mBJ run on CaPbSn2O6 (space group Pmm2, orthorhombic) finished: hole eff. mass (directional harmonic avg.) = 2.286 m_e
LDA run on SnIn2Te4 (space group R-3m, rhombohedral) finished: atomic volume = 30 Å3/atom
LDA run on ZrNbFe2 (space group Amm2, orthorhombic) finished: density of states within about 0.2 eV of the Fermi energy = 1.185 states/eV per atom, ⟨vF⟩ = 2.282 10⁵ m/s
PBEsol run on A15 Nb3Pt, at 2 GPa finished: softest optical mode frequency at q = 0 (negative if unstable) = 70.05 cm-1
PBEsol run on VPtSi (space group F-43m, cubic) finished: density of states within about 0.2 eV of the Fermi energy = 0.837 states/eV per atom, ⟨vF⟩ = 1.635 10⁵ m/s, spin polarization ratio near the Fermi energy = 94.74 %, max. atomic spin moment ms = 0.976 Bohr magnetons
HSE06@PBE run on Mg3NF3 (space group Pm-3m) finished: calculated lowest direct band-gap energy E_dir = 5.204 eV
r²SCAN+D3(BJ) run on rock-salt mercury(II) sulfide finished: formation energy = -0.1 eV per atom [experiment: HgS (phase not stated): formation enthalpy = -58.2 kJ/mol (298 K)]
vdW-DF2 run on SnO2 (tin(IV) oxide), free-standing 2D crystal, +1% in-plane uniaxial strain perpendicular to the shortest lattice vector finished: E_strained − E_unstrained = 0.929 meV per atom, 2D uniaxial stress σ (positive in tension) = 0.921 N/m